First-principles data

HSE06 predicts that interstitial Rh in diamond cubic Si [Fd-3m] (in its lowest form at each charge) has an acceptor ionization energy (0/−) of 0.58 eV, a pressure coefficient of ε(0/-1) − EV of 7 meV/GPa and a ∂(E_CBM − ε(0/-1))/∂P of -25 meV/GPa.

scalar-relativistic LDA predicts that a pair of neutral Os and Pb atoms in vacuum (lowest electronic state found, head-on collision, by centre-of-mass energy) (remark: not checked against measurements) has a classical turning point at 300 eV of 1.038 Å, a classical turning point at 1000 eV of 0.791 Å and a classical turning point at 3000 eV of 0.596 Å.

DD-RSH-CAM predicts that a Cu substitutional on As in alpha-arsenic triselenide (on the 4e site with 3 Se neighbours at a mean 2.43 Å) (remark: this method missed its lab check) has a most positive stable charge state of 2 e and a lowest value of q among the stable charge states of -2 e.

rev-vdW-DF2 gives an isolated Ti adatom on clean Ta-terminated θ-TaN(0001) a shortest interatomic distance to Ta at the top of the lowest hopping barrier of 2.63 Å, an elevation above the unadsorbed surface's outermost atom at the activated state of the easiest hop of 2.11 Å, a Bader charge at the transition state for the most favourable hop of 0.52 e and a magnitude of the adatom's Hirshfeld magnetic moment (spin only) at the easiest hop's transition state of 1.54 μ_B.

HSE06 predicts that a C substitutional on O next to a Sn substitutional on Si in low quartz (silica) (charge +1, spin 1/2, about C1 symmetry, nucleus: O with 1 C at 1.42 Å, 1 Si at 1.70 Å and 1 Sn at 2.30 Å, part of the defect, 1.42 Å from the atom with the most spin) (remark: this charge is never the stable one) has a principal component of A(¹⁷O) with the smallest absolute value of 7.98 MHz, an oxygen-17 hyperfine interaction tensor eigenvalue with the middle absolute value of 9.13 MHz, a ¹⁷O A-tensor eigenvalue of largest magnitude of -20.3 MHz and an A_iso^core(¹⁷O) of 5.95 MHz.

scalar-relativistic CCSD(T) predicts that a pair of neutral Ge and Y atoms in vacuum (lowest electronic state found, head-on collision, by centre-of-mass energy) (remark: not checked against measurements) has a classical turning point at 1 eV of 1.976 Å, a classical turning point at 3 eV of 1.857 Å, a classical turning point at 30 eV of 1.390 Å, a classical turning point at 100 eV of 1.099 Å, a classical turning point at 300 eV of 0.840 Å and a classical turning point at 1000 eV of 0.614 Å.

rev-vdW-DF2 gives the formation of AlCl* and N(CH₃)₂* from Al(N(CH₃)₂)Cl* on the RuAl(100) surface terminated by aluminum a breaking Al-N bond distance at the TS of 3.15 Å, a magnitude of the TS imaginary frequency with the slab atoms held fixed of 120 1/cm, a net adsorbate charge at the transition state from Bader analysis of -1.06 e and a zero-point energy correction to the forward activation energy of -0.07 eV.

PBE0-D3(BJ)//ωB97X-D3(BJ) gives the electron-induced heterolytic cleavage HOCO → C(OH)⁺ + O⁻ in the gas phase (parent molecule: hydroxyformyl radical) (remark: not checked against measurements) a reaction threshold energy from thermochemistry at 0 K of 13.49 eV.

PBEsol on r²SCAN geometries predicts that substitutional Mg on the Ru site in amorphous Ru₅₀Ta₅₀ (mean over sites) (remark: not checked against measurements; a learned potential made the glass; only 1 site gave a value; sites were chosen for an easy hop of the host's atom) has a vacancy binding energy, Eb, with a neighbouring Ru vacancy (positive if attractive) of 0.08 eV and a hopping barrier to a neighbouring vacant Ru site of 0.48 eV.

r²SCAN+rVV10//rev-vdW-DF2 gives the CH₂NCH* fragmentation step giving CH₂N* + CH* on a θ-CuAl₂(001) slab terminated by Al (remark: not checked against measurements) a reaction energy at infinite separation of the adsorbed species of -0.86 eV.

r2SCAN predicts that the Zn atom at the [11̄00]-axis symmetric tilt grain boundary on the (112̄4) plane of hcp Ru (one solute atom per 0.65 nm²) (remark: only its sign was checked against measurements; the host has moments that may be an artifact) has a Rice-Wang change in cleavage work per impurity atom (negative when embrittling), impurity at its minimum-energy site on either cleaved surface of -1.15 eV and a change in work of separation per unit area (solute at its most stable site on either fracture surface) of -0.29 J/m2.

rev-vdW-DF2//r²SCAN+rVV10 gives HI adsorbed on the (0001) face of β-Si₃N₄ carrying 6.0 × 10¹⁴ cm⁻² NH₂ and 6.0 × 10¹⁴ cm⁻² NH (coverage 0.67 per nm², reacted: split into I (unbound) and H (on N), 1 I-H bond opened) (remark: not checked against measurements; other products may be lower) an E_ads for reactive adsorption from the gas phase (negative if exothermic) of -1.16 eV.

PBEsol (partly with r²SCAN force constants) + T-matrix and Boltzmann transport gives interstitial Fe in zinc-blende GeSi [F-43m] (ordered model, neutral, 2 unpaired electrons) (remark: the same calculation in r2SCAN missed its lab check; leaves out scattering by the defect's spin or reorientation; from a small supercell, whose images affect the defect strongly; the real, disordered material conducts heat much less well) a κL at 300 K with 1 × 10¹⁷ defects/cm³ of 109 W/m·K, a lattice thermal conductivity (LTC) with 1 × 10^18 defects/cm^3 at T = 300 K of 108 W/m·K, a 300 K lattice thermal conductivity at a defect density of 1E19 cm-3 of 99.5 W/m·K, a phononic thermal conductivity at 300 K with 1 × 10²⁰ defects per cubic centimeter of 64.5 W/m·K and a κph (T = 300 K, n_def = 1 × 10²¹ cm⁻³) of 26.5 W/m·K.

HSE06 on r²SCAN+rVV10 geometries gives wz-AlN with a cation-site La concentration of 8.33% ((0001) film at -3% biaxial strain, one quasi-random Al44La4N48 cell, lowest unconstrained path found for polarization reversal in 48 formula units) a theoretical band-gap energy (at the transition state) of 3.76 eV.

r²SCAN+rVV10 gives an IrAl(001)/PbTiO₃(001)/IrAl(001) capacitor (P4mm film, Ir-terminated electrodes) under short-circuit boundary conditions (17 cation planes thick, ending in TiO2, CsCl-type IrAl strained to fit the film, abrupt single-domain model, planes counted from the interface that the polarization points away from) (remark: not checked against measurements; the electrode is strained by up to 8.3%) a mean net Bader charge on the cations of cation layer 7 of 2.30 e, a mean net Bader charge on the cations of cation layer 8 of 1.43 e, a mean net Bader charge on the cations of cation layer 9 of 2.30 e, a mean net Bader charge on the cations of cation layer 10 of 1.43 e, a mean net Bader charge on the cations of cation layer 11 of 2.30 e and a mean net Bader charge on the cations of cation layer 12 of 1.43 e.

r2SCAN gives an O atom (bonded to 2 In and 1 Zn; 2.51 Å from the defect) at an O vacancy (charge +2; the missing O was bonded to 2 In and 2 Ga; nearest metals Ga at 2.3 Å, In at 2.3 Å, Ga at 2.6 Å, In at 2.6 Å and In at 3.4 Å) in amorphous indium gallium zinc oxide with an atomic ratio of In:Ga:Zn = 4:2:3 (remark: not checked against measurements; a learned potential made the glass; without the cell's charged background, about 0.2 eV higher per unit of positive charge; with the core hole its sign may differ) a ΔEB(O 1s, initial state) with respect to the pristine-film O average of -0.46 eV and an initial-state O 1s core-level binding energy shift relative to the same atom in the defect-free structure of 0.49 eV.

r2SCAN gives Sb interstitial in carbon-doped oxide (SiCOH) with CH3:Si = 2:3 (Fermi level at mid-gap) (remark: not checked against measurements; the glass is a bond-switching model) an equilibrium charge state of 0.00 e.

PBEsol predicts that B₂CaRh₃ [P6/mmm] (r2SCAN structure) has an average Fermi velocity of 6.34 ×10⁵ m/s.

harmonic transition-state theory on rev-vdW-DF2 gives the reaction N(CH3)2* + N2H4* → HN(CH3)2* + NH2NH* on Mo/N-terminated β-Mo2N(001) (remark: this method missed its lab check on barriers) a log10 of the backward rate constant in site⁻¹ s⁻¹ at 300 °C and unit coverages of 8.0.

r²SCAN+rVV10//rev-vdW-DF2 predicts that Al(CH₃CH(CH₂)CH₃)Cl₂* → AlCl₂* + CH₃CH(CH₂)CH₃* over the Al/Ni-terminated NiAl (110) surface (remark: this method puts whole depositions too far uphill) has a reaction energy at infinite separation of the adsorbed species of 0.44 eV.

HISS gives the interstitial O₂ molecule in InGaZnO₄ (amorphous) (Fermi level at the conduction band minimum, against O2 gas) (remark: a learned potential made the glass; not checked against measurements, and a related check on crystals missed; without dispersion) a σ(E_f) across void-adjacent sites for q = 0 of 0.45 eV, a σ(E_f) across void-adjacent sites for q = -1 of 0.27 eV and a σ(E_f) across void-adjacent sites for q = -2 of 0.24 eV.

harmonic transition-state theory on RPBE//rev-vdW-DF2 gives the step in which adsorbed HCOOH and adsorbed I react to give adsorbed HCOO and adsorbed HI on Cu(111) a base-10 logarithm of the per-site forward rate constant in s⁻¹ at 200 °C and unit coverages of 1.1, a base-10 logarithm of the per-site forward rate constant in s⁻¹ at 300 °C and unit coverages of 3.0, a base-10 logarithm of the per-site forward rate constant in s⁻¹ at 400 °C and unit coverages of 4.4 and a log10 of the backward rate constant in site⁻¹ s⁻¹ at 300 °C and unit coverages of 12.7.

RPBE//rev-vdW-DF2 gives the reaction CHNH* → CNH* + H* on Al/Rh-terminated RhAl(110) a barrier height from the adsorbed reactant to the transition state of 1.14 eV.

RPBE//rev-vdW-DF2 gives Zn(C₂H₅)₂(ads) → Zn(C₂H₅)(ads) + C₂H₅(ads) on Co(0001) (remark: it probably has a faster way to split; no saddle, as the path falls straight to the products; a reactant or product has no intact minimum) an energy of the highest point on the proposed path relative to the gas-phase reactant of 0.12 eV.